Calculated properties

Q: What does r2SCAN+rVV10 shifted to the HSE06 gap give for Al2SrTe4 (#125)?
A: The n⊥c (λ = 589 nm) is 2.75 and the c-axis refractive index at 589 nm is 3.00.